Calculated properties

[HSE06 on r2SCAN+rVV10 geometries] a free-standing (110) film of 6 cation layers cut from tetragonal (P42/nmc) ZrO2, indexed on a 3.6 × 3.6 × 5.2 Å cell, with 1 HF taken up on each face per 26 Å² cell (remark: not checked against measurements; the bare film is only metastable; it may have no barrier to the lower form; sensitive to the arrangement of H; only metastable): ionisation energy change ΔIE from the bare film (bulk band-edge reference, two-face average) = -0.03 eV
[r²SCAN] an extra W atom in amorphous Si3N4, charge +4, mean over cells' lowest sites (remark: a learned potential made the glass; the guest binds to a flaw of the glass in some cells): W Bader charge = 2.02 e, M_tot = 1.5 μ_B
[r2SCAN-D4/SMD//B3LYP-D4] cleavage of the Al–As bond by HBr in water for the AlCl2(H2O)-AsH2 cluster model of AlAs, direct mechanism with no adduct intermediate, 3 additional explicit waters, preformed etchant complex at 1 mol/L (remark: this method missed its lab check; another path, with a much lower barrier, may be taken instead; the metal has fewer neighbors than in many solids, so may react far more easily than its film; the metal may hold too few waters; ωB97M-V's barriers on metals are below measured ones): free energy of activation ΔG_act (25 °C, max. rise from reactants or any prior minimum) = 39.2 kJ/mol, base-10 logarithm of the per-bond Eyring rate in s⁻¹ at 25 °C and a pre-associated etchant concentration of 1 mol L⁻¹ = 5.9
[CCSD(T)//ωB97X-D3(BJ)] the gas-phase dissociative ionization e⁻ + Si(NH2)(OMe)3 → Si(NH2)(OMe)2⁺ + OCH3 + 2 e⁻ (remark: not checked against measurements): 0 K thermochemical threshold energy = 11.17 eV